First-principles data

Formula & Space group & Case & Method & Result \\
\hline
La3MgAlS7 & P63 & electrons & r²SCAN + spin-orbit coupling & thermopower S with 1e+18 carriers/cm³ at 600 K -625 μV/K; thermopower S with 1e+19 carriers/cm³ at 600 K -427 μV/K; thermopower S with 1e+20 carriers/cm³ at 600 K -232 μV/K; thermopower S with 1e+21 carriers/cm³ at 600 K -59 μV/K \\
Cs2RbAs & P63/mmc & - & r²SCAN+rVV10 & mean on-site force constant Φ_ii of Cs 22 N/m; mean on-site force constant Φ_ii of Rb 24 N/m; mean on-site force constant Φ_ii of As 32 N/m \\